Relaxed structures from a DFT study of randomly placed Ag atoms on W sites in W (Im-3m); 6.0 per 100 lattice sites

They can include metastable forms, forms that only their symmetry keeps from distorting, and reference structures, such as a clean host or a free molecule. Many lattices were held, and may come from another functional. Learned potentials proposed many of the starting structures, and made any amorphous part.

A periodic cell (12 Ag and 188 W atoms), relaxed in PBEsol with the lattice free:
200
Lattice="-3.1415 -6.2896 -12.5854 3.1474 -12.5892 6.2963 -14.1637 -1.5718 4.7261" pbc="T T T"
W -4.718 -7.895 -11.008
W -6.307 -9.425 -9.406
W -3.121 -9.421 -9.398
W -6.259 -6.31 -9.407
W -3.145 -6.288 -9.435
W -7.875 -11.036 -7.856
W -4.712 -10.999 -7.886
W -1.569 -11.011 -7.857
W -14.159 -7.895 -7.86
W -11.015 -7.867 -7.863
W -7.863 -7.875 -7.861
W -4.708 -7.86 -7.854
W -4.714 -4.692 -7.857
W -1.547 -14.136 -7.831
W -6.292 -15.731 -6.281
W -3.111 -15.697 -6.332
W -12.57 -12.619 -6.27
W -9.455 -12.558 -6.263
W -6.269 -12.561 -6.259
W -3.141 -12.577 -6.281
W -15.747 -9.4 -6.265
W -12.562 -9.425 -6.263
W -9.433 -9.434 -6.278
W -6.292 -9.434 -6.289
W -3.142 -9.442 -6.281
W -12.606 -6.311 -6.316
W -9.411 -6.311 -6.303
W -6.285 -6.294 -6.285
W -3.147 -6.292 -6.3
W -7.828 -17.308 -4.699
Ag -4.701 -17.316 -4.711
W -1.594 -17.318 -4.71
W -14.152 -14.154 -4.711
W -11.007 -14.156 -4.705
W -7.867 -14.156 -4.739
W -4.713 -14.186 -4.699
W -1.567 -14.157 -4.684
W -14.156 -11.014 -4.736
W -11.012 -10.993 -4.71
W -7.869 -11.009 -4.718
W -4.717 -11.011 -4.723
W -1.569 -11.007 -4.726
W -14.163 -7.865 -4.708
W -7.866 -7.867 -4.726
W -4.723 -7.872 -4.72
W -1.565 -7.869 -4.721
W -11.011 -7.829 -4.722
W -7.896 -4.724 -4.725
W -4.723 -4.732 -4.716
W -1.561 -4.728 -4.692
W 0.035 -15.753 -3.159
W -3.16 -12.559 -3.166
W 0.036 -12.554 -3.162
W -6.286 -9.441 -3.151
W -6.284 -6.288 -3.152
W -3.166 -6.31 -3.174
W -3.171 -3.112 -3.164
W -9.436 -18.872 -3.143
W -6.314 -18.903 -3.121
W -12.58 -15.724 -3.139
W -9.437 -15.729 -3.131
W -6.309 -15.702 -3.118
W -3.134 -15.729 -3.136
W -12.588 -12.588 -3.147
W -9.439 -12.592 -3.136
W -6.29 -12.588 -3.139
W -15.726 -9.434 -3.131
W -12.591 -9.442 -3.143
W -9.437 -9.45 -3.118
W -3.146 -9.433 -3.144
W -0.002 -9.432 -3.14
W -15.735 -6.299 -3.133
W -12.62 -6.311 -3.134
W -9.403 -6.329 -3.084
W -6.288 -3.149 -3.143
W -14.153 -20.435 -1.555
W -14.151 -17.3 -1.553
W -11.014 -17.318 -1.562
W -4.719 -17.308 -1.601
W -11.015 -14.162 -1.57
W -7.86 -14.159 -1.574
W -14.154 -14.149 -1.558
W -4.681 -14.15 -1.565
W -14.165 -11.01 -1.573
W -11.035 -11.042 -1.596
W -7.844 -11.047 -1.594
W -4.723 -11.009 -1.565
W -1.598 -10.984 -1.599
W -14.175 -7.869 -1.562
W -11.073 -7.87 -1.624
W -7.801 -7.866 -1.612
W -4.712 -7.874 -1.563
W -1.569 -7.846 -1.577
W -14.161 -4.726 -1.571
W -11.043 -4.684 -1.618
W -7.837 -4.685 -1.59
W -4.697 -4.723 -1.572
W -1.579 -1.614 -1.572
W -7.87 -17.308 -1.536
Ag -1.548 -14.13 -1.548
Ag -1.57 -4.708 -1.544
W -12.594 -18.877 -0.006
W -3.153 -15.753 0.029
W -12.586 -15.734 0
W -9.457 -15.703 -0.012
W -6.266 -15.718 -0.015
W 0.03 -15.748 0.026
W -12.577 -12.582 -0.001
W -9.44 -12.556 0.015
W -6.291 -12.591 0.004
W -3.168 -12.565 0.021
Ag 0.011 -12.58 0.013
W -0.013 -9.487 0.031
W -12.557 -9.441 0.002
Ag -9.44 -9.409 -0.005
W -6.31 -9.442 0.005
W -3.161 -9.441 -0.003
W 0.062 -6.364 -0.006
W -12.562 -6.278 -0.004
Ag -9.451 -6.301 -0.001
W -6.33 -6.282 -0.002
W -3.213 -6.332 0.002
W -9.441 -3.177 0.004
W -6.302 -3.141 0.005
W -3.201 -3.101 0.005
W 0.094 -3.071 0
W -1.6 -7.809 1.536
Ag -1.548 -4.711 1.547
W -10.981 -17.311 1.574
Ag -7.856 -17.319 1.588
W -11.008 -14.163 1.571
W -7.868 -14.194 1.57
W -1.598 -14.182 1.585
W 1.591 -14.204 1.593
W -4.726 -14.149 1.583
W -7.852 -11.055 1.588
W -11.026 -11.039 1.586
W -4.729 -11.006 1.582
W -1.638 -11.021 1.572
W -14.155 -7.885 1.551
W -11.061 -7.87 1.632
W -7.818 -7.868 1.614
W -4.722 -7.87 1.603
W -14.137 -4.711 1.55
W -11.04 -4.685 1.616
W -7.84 -4.68 1.586
W -4.692 -4.707 1.575
W -7.868 -1.565 1.572
W -4.726 -1.537 1.578
W -12.587 -15.763 3.121
W -12.574 -12.569 3.114
W -0.006 -12.548 3.12
W -6.306 -9.457 3.138
W -3.092 -9.464 3.128
W -9.445 -9.445 3.127
Ag -0.024 -9.44 3.149
W -12.656 -6.326 3.129
W -9.418 -6.322 3.1
W -6.304 -6.262 3.131
W -12.605 -3.109 3.133
W -9.415 -3.124 3.141
W -9.466 -15.711 3.164
W -6.264 -15.711 3.164
W -9.438 -12.589 3.178
W -6.29 -12.588 3.152
W -3.153 -12.598 3.157
W -12.593 -9.447 3.153
W 0.02 -6.355 3.185
W -3.149 -6.287 3.157
W -6.288 -3.143 3.159
W -11.075 -14.184 4.7
W -7.851 -14.17 4.701
W -1.58 -14.16 4.715
W -4.721 -14.147 4.726
W -11.037 -10.979 4.701
W -7.855 -10.987 4.704
W -4.727 -10.984 4.721
W -7.828 -7.865 4.737
Ag -4.738 -7.871 4.721
W -10.982 -7.826 4.733
Ag -11.016 -4.741 4.715
W -7.9 -4.719 4.729
W -1.598 -11.052 4.784
W 1.599 -11.048 4.755
W -1.628 -7.833 4.765
W -9.435 -15.691 6.294
W -12.504 -12.576 6.301
Ag -9.449 -12.59 6.3
W -6.326 -12.598 6.301
W -3.183 -12.611 6.284
W 0.024 -12.609 6.268
W -9.445 -9.47 6.291
W -6.313 -9.468 6.329
W -12.563 -9.422 6.283
W -12.638 -6.317 6.334
W -11.052 -14.177 7.891
W -7.847 -14.17 7.895
W -11.066 -10.986 7.911
W -7.85 -10.994 7.907
W -9.436 -12.581 9.429

A periodic cell (12 Ag and 188 W atoms), relaxed in PBEsol with the lattice free:
200
Lattice="0.0057 -6.2904 -12.5921 -12.5851 -6.2853 3.1511 -6.2992 12.5868 -6.2962" pbc="T T T"
W -7.894 4.71 -17.293
W -6.288 6.297 -15.753
W -15.697 -0.031 -15.716
W -6.308 0.003 -15.723
W -3.153 -0.001 -15.728
W -12.621 3.099 -15.723
W -9.42 3.132 -15.721
W -6.289 3.147 -15.733
W -17.325 -1.567 -14.15
W -7.862 -1.551 -14.157
W -4.716 -1.598 -14.173
W -17.306 1.584 -14.175
W -7.866 1.575 -14.162
W -4.723 1.565 -14.16
W -11.017 4.73 -14.197
W -7.872 4.723 -14.164
W -4.718 4.718 -14.154
W -14.173 -1.592 -14.129
W -10.987 -1.592 -14.134
W -14.19 1.591 -14.127
W -10.997 1.607 -14.131
W -12.601 -6.251 -12.568
Ag -6.284 -6.273 -12.583
W -3.072 -6.291 -12.567
W -9.372 -6.248 -12.568
W -15.739 -3.145 -12.581
W -12.589 -3.13 -12.579
W -9.441 -3.127 -12.584
W -6.307 -3.12 -12.556
W -3.138 -3.117 -12.555
W -15.737 0.003 -12.586
W -12.588 0.011 -12.611
W -9.439 0.011 -12.588
W -6.29 0.004 -12.582
W -3.148 0.007 -12.587
W -6.296 3.146 -12.596
W -15.744 3.156 -12.596
W -12.592 3.153 -12.589
W -9.439 3.159 -12.585
W -9.444 6.294 -12.591
W -6.31 6.264 -12.629
W -7.808 7.846 -11.061
W -11.004 -7.879 -11.047
W -7.876 -7.868 -10.984
W -14.162 -7.84 -11.014
Ag -4.748 -7.847 -11.034
W -14.164 -4.701 -11.009
W -11.007 -4.718 -11.009
W -7.867 -4.681 -10.98
W -4.677 -4.692 -10.995
W -1.554 -4.719 -11.008
W -14.156 -1.566 -11.01
W -11.015 -1.568 -11.011
W -7.873 -1.56 -11.01
W -4.724 -1.556 -11.011
W -1.572 -1.561 -11.011
W -17.308 1.579 -11.001
W -14.157 1.581 -11.016
W -11.016 1.578 -11.009
W -7.873 1.569 -11.024
W -4.723 1.59 -11.014
W -14.155 4.733 -11.03
W -11.012 4.719 -11.039
W -7.874 4.713 -11.016
W -4.724 4.752 -10.989
W -15.714 -0.014 -9.465
W -12.583 0.007 -9.453
W -6.319 3.118 -9.475
W -15.715 3.166 -9.477
W -9.452 6.323 -9.453
W -12.602 -9.416 -9.427
W -9.431 -9.408 -9.425
W -12.586 -6.286 -9.442
W -9.445 -6.29 -9.448
W -6.321 -6.268 -9.424
W -3.127 -6.266 -9.418
W -15.738 -3.14 -9.442
W -12.588 -3.138 -9.441
W -9.445 -3.132 -9.438
W -6.28 -3.13 -9.428
W -3.134 -3.139 -9.425
W -9.441 0.01 -9.431
W -6.293 0.001 -9.441
W -3.149 -0.001 -9.445
W -12.582 3.151 -9.449
W -9.439 3.156 -9.446
W -12.595 6.288 -9.427
W -6.368 6.292 -9.444
W -6.36 9.511 -9.403
W -11.011 -7.855 -7.88
W -7.857 -7.848 -7.863
W -14.155 -4.718 -7.874
W -11.01 -4.709 -7.87
W -7.867 -4.704 -7.864
W -4.716 -4.713 -7.873
W -1.562 -4.705 -7.873
W -14.153 -1.565 -7.868
W -11.014 -1.562 -7.865
W -7.863 -1.565 -7.869
W -4.714 -1.558 -7.869
W -1.569 -1.556 -7.883
Ag -17.329 1.588 -7.852
W -14.182 1.585 -7.875
W -11.025 1.575 -7.87
W -7.877 1.575 -7.872
W -4.722 1.605 -7.86
W -17.265 4.687 -7.891
W -14.164 4.712 -7.905
W -10.976 4.703 -7.904
W -7.844 4.712 -7.855
Ag -4.729 4.731 -7.885
W -7.842 7.832 -7.851
W -4.718 7.834 -7.896
W -11.011 7.871 -7.884
W -12.581 -9.428 -6.301
W -12.581 -6.28 -6.287
W -9.436 -6.288 -6.304
W -6.29 -6.297 -6.3
W -15.707 -3.166 -6.319
W -12.587 -3.138 -6.306
W -9.444 -3.14 -6.308
W -6.289 -3.149 -6.306
W -3.155 -3.147 -6.276
W -15.672 0.013 -6.29
W -12.576 0.013 -6.308
W -9.432 0.008 -6.273
W -6.294 0.003 -6.3
W -3.139 0.007 -6.305
W -9.441 3.139 -6.296
W -6.315 3.124 -6.27
W -3.137 3.135 -6.271
W -15.718 3.167 -6.267
W -12.591 3.185 -6.307
W -15.692 6.269 -6.339
Ag -12.586 6.301 -6.251
W -9.476 6.282 -6.297
W -9.418 9.418 -6.342
W -6.289 9.437 -6.279
W -6.3 12.57 -6.288
W -6.326 6.308 -6.247
W -4.727 -4.741 -4.751
W -1.556 -1.563 -4.793
W -11.008 -7.854 -4.732
W -14.161 -4.715 -4.728
W -11.01 -4.717 -4.726
W -7.86 -4.721 -4.733
W -14.199 -1.57 -4.713
W -11.055 -1.591 -4.743
W -7.854 -1.595 -4.741
W -4.734 -1.542 -4.74
W -14.159 1.571 -4.726
W -11.045 1.583 -4.735
W -7.852 1.59 -4.74
W -4.72 1.581 -4.684
W -1.587 1.604 -4.737
W -17.294 4.694 -4.685
W -14.204 4.662 -4.719
W -10.969 4.676 -4.726
W -7.871 4.73 -4.716
W -4.712 4.722 -4.745
W -14.27 7.924 -4.716
W -7.863 7.868 -4.708
W -4.725 7.866 -4.722
W -10.949 7.951 -4.718
W -12.596 -9.4 -3.188
W -9.439 -6.274 -3.167
W -12.587 -3.151 -3.185
W -6.235 -3.155 -3.167
W -9.409 -3.14 -3.189
Ag -3.108 -3.145 -3.165
W -3.099 -0.072 -3.182
W -12.593 0.042 -3.175
W -6.352 -0.025 -3.176
W -6.325 3.166 -3.153
W -3.145 3.159 -3.157
Ag -12.582 6.307 -3.169
W -12.575 -6.269 -3.128
W -15.712 0.031 -3.115
Ag -9.449 -0.008 -3.125
W -15.739 3.138 -3.134
W -9.446 3.114 -3.144
W -12.598 3.183 -3.136
W -9.471 6.281 -3.145
W -10.981 -4.655 -1.594
W -7.869 -4.717 -1.615
W -14.129 -1.553 -1.576
W -7.841 -1.638 -1.585
W -4.721 -1.572 -1.563
Ag -11.02 -1.547 -1.561
Ag -4.727 1.532 -1.568
W -14.165 1.58 -1.566
W -7.862 1.648 -1.55
W -1.555 -1.544 -1.503
W -11.042 1.59 -1.538
W -1.607 1.61 -1.542
Ag -12.556 -6.278 -0.002
W -6.313 -3.203 -0.027
W -12.657 -3.146 0
W -9.384 -3.131 -0.017
Ag -11.013 -4.721 1.559

A periodic cell (12 Ag and 188 W atoms), relaxed in PBEsol with the lattice free:
200
Lattice="0.0055 12.5848 6.2888 -0.0001 6.298 -12.589 -15.7381 -0.0054 -0.0029" pbc="T T T"
W -1.599 7.833 -11.035
W -14.149 7.858 -11.025
W -11.014 7.867 -11.012
W -7.878 7.861 -11.022
W -4.729 7.889 -11.023
W -3.148 6.274 -9.451
W -12.612 9.434 -9.452
W -12.584 6.297 -9.443
W -9.429 6.292 -9.445
W -6.288 6.286 -9.42
W -0.011 6.337 -9.438
W -9.452 9.436 -9.447
W -6.314 9.411 -9.42
W -3.126 9.37 -9.427
Ag -0.046 9.461 -9.423
W -9.433 12.578 -9.44
W -6.319 12.613 -9.408
W -14.18 4.745 -7.883
W -10.992 4.746 -7.892
W -7.885 4.698 -7.885
W -4.696 4.694 -7.887
W -1.569 4.721 -7.866
W -11.023 7.872 -7.873
W -7.9 7.877 -7.883
W -4.705 7.878 -7.893
W -14.078 11.006 -7.875
W -11.009 11.013 -7.868
W -7.859 11.013 -7.877
W -4.698 11.015 -7.913
W -10.99 14.129 -7.894
W -14.172 14.166 -7.939
W -7.872 14.166 -7.877
W -4.737 14.167 -7.885
W -1.607 14.183 -7.876
W -1.598 7.844 -7.829
W -14.155 7.85 -7.844
Ag -1.564 11.032 -7.845
Ag -12.594 3.149 -6.291
W -9.475 3.148 -6.292
W -6.292 3.179 -6.296
W -12.577 6.256 -6.284
W -9.421 6.291 -6.297
Ag -6.28 6.297 -6.29
W -3.179 6.28 -6.307
W -0.009 6.291 -6.288
W -15.687 9.42 -6.285
W -12.576 9.433 -6.306
W -9.439 9.44 -6.305
W -6.283 9.403 -6.306
W -3.156 9.411 -6.27
Ag -15.731 12.573 -6.314
W -12.614 12.626 -6.309
W -9.449 12.586 -6.277
W -6.296 12.575 -6.301
W -3.23 12.59 -6.292
Ag -12.591 15.731 -6.304
W -9.472 15.74 -6.304
W -6.299 15.731 -6.308
W -3.155 15.75 -6.336
W -15.663 15.762 -6.336
W -12.584 18.858 -6.306
W -6.291 18.861 -6.294
W -11.04 10.994 -4.753
W -7.848 10.996 -4.76
Ag -1.537 14.147 -4.763
W -7.833 14.187 -4.758
W -14.187 4.746 -4.701
W -10.995 4.74 -4.698
W -7.899 4.694 -4.715
W -4.693 4.683 -4.661
W -1.564 4.717 -4.73
W -14.152 7.865 -4.725
W -11.021 7.864 -4.733
W -7.904 7.879 -4.707
W -4.693 7.888 -4.661
W -1.548 7.862 -4.719
W -14.149 10.984 -4.694
W -4.732 11.022 -4.743
W -1.619 11.003 -4.722
W -11.016 14.159 -4.721
W -4.693 14.169 -4.722
W -14.184 17.336 -4.712
W -10.994 17.329 -4.701
W -7.865 17.309 -4.729
W -4.723 17.311 -4.734
W -1.574 17.275 -4.722
W -14.175 14.148 -4.645
W -12.591 3.139 -3.177
W -6.313 3.113 -3.176
W -3.128 3.111 -3.167
W -6.369 6.281 -3.246
W -3.074 6.282 -3.209
W -0.003 9.441 -3.154
W -9.44 9.482 -3.151
W -6.308 9.476 -3.18
W -3.128 9.467 -3.162
W -12.547 12.583 -3.15
Ag -9.423 12.568 -3.156
W -6.322 12.596 -3.155
W -12.582 15.74 -3.154
W -9.434 15.692 -3.158
W -6.293 15.733 -3.16
W -9.442 3.138 -3.144
W -0.005 3.145 -3.138
W -15.726 6.293 -3.146
W -12.584 6.288 -3.113
W -9.45 6.308 -3.148
W -12.584 9.434 -3.148
W -15.711 12.549 -3.142
W -3.167 12.56 -3.141
W -3.155 15.739 -3.144
W -15.705 15.759 -3.136
W -14.168 1.573 -1.567
W -11.023 1.569 -1.566
W -7.883 1.562 -1.577
W -4.728 1.594 -1.58
W -1.567 1.567 -1.578
W -14.196 4.687 -1.588
W -10.982 4.692 -1.596
W -7.841 4.719 -1.573
W -1.598 4.722 -1.574
Ag -4.724 4.754 -1.551
Ag -4.735 7.836 -1.586
W -14.192 7.889 -1.61
W -10.975 7.887 -1.604
W -7.833 7.867 -1.573
W -1.591 7.876 -1.579
W -14.157 11.009 -1.575
W -11.037 10.997 -1.551
W -4.719 10.978 -1.576
W -1.563 11.016 -1.576
W -14.182 14.123 -1.59
W -4.716 14.145 -1.582
W -11.014 14.162 -1.581
W -7.843 14.18 -1.556
W -1.573 14.16 -1.609
W -7.84 10.993 -1.547
W -9.443 0 0.001
W -0.006 0.004 0.001
W -15.728 3.139 0.025
W -9.448 3.14 -0.006
W -6.349 3.084 -0.005
W -3.09 3.097 -0.009
W -12.583 3.16 -0.015
W -15.685 6.292 -0.005
Ag -12.579 6.301 -0.012
W -9.492 6.289 -0.006
W -6.402 6.315 0.024
W -3.049 6.333 0.024
W -15.73 9.44 -0.01
W -12.589 9.415 0.01
W -9.439 9.439 -0.003
W -6.313 9.465 0.019
W -3.118 9.473 0.014
W -12.591 12.601 0
W -9.434 12.582 -0.035
W -6.286 12.607 -0.003
W -3.144 12.596 -0.003
W 0.005 12.582 -0.009
W -15.699 15.724 -0.005
W -3.127 15.729 -0.013
W -1.644 4.752 1.55
W -4.727 7.849 1.538
W -1.572 14.159 1.55
W -14.174 4.724 1.581
W -10.986 4.694 1.597
W -7.838 4.712 1.578
Ag -4.719 4.714 1.568
W -14.181 7.887 1.586
W -10.989 7.894 1.584
W -7.876 7.865 1.569
W -1.559 7.88 1.572
W -14.157 11.01 1.564
W -11.014 11.014 1.567
W -7.874 11.012 1.578
W -4.723 11.007 1.564
W -1.565 11.021 1.573
W -14.181 14.135 1.596
W -10.988 14.131 1.597
W -7.86 14.149 1.564
W -4.717 14.147 1.56
W -15.7 6.291 3.129
W -12.569 6.293 3.107
W -3.128 6.362 3.149
W -9.427 9.444 3.144
W -6.289 9.442 3.144
W -3.153 9.448 3.139
W -0.011 9.446 3.136
W -12.584 12.586 3.138
W -9.424 12.584 3.135
W -6.288 12.581 3.138
W -3.147 12.58 3.146
W -0.01 12.591 3.143
W -12.577 9.446 3.167
W -14.179 11.041 4.685
W -10.993 11.034 4.689
W -7.86 11.012 4.72
W -4.725 11.026 4.705
W -1.571 11.016 4.718
W -3.15 12.57 6.282
